Calculated properties

gas-phase abstraction MoH2Cp2 + OH → MoHCp2 + H2O / transition-state theory with Eckart tunneling on ωB97M-V//ωB97X-D3(BJ) (remark: not checked against measurements; overstated, as the saddle lies below the reactants) / base-10 logarithm of the high-pressure-limit probability of reaction per collision at 100 °C: -0.4 / base-10 logarithm of the high-pressure-limit probability of reaction per collision at 200 °C: -0.9 / base-10 logarithm of the high-pressure-limit probability of reaction per collision at 300 °C: -1.3 / base-10 logarithm of the high-pressure-limit probability of reaction per collision at 400 °C: -1.6
non-crystalline In-Zn oxide of metal composition In:Zn = 1:3, Zn atom (bonded to 5 O at 1.96 to 2.39 Å), pristine structure from quench run 2 / r2SCAN (remark: such values missed their lab check; a learned potential made the glass) / ⁶⁷Zn quadrupolar coupling constant C_Q: 21.0 MHz / electric field gradient asymmetry parameter: 0.65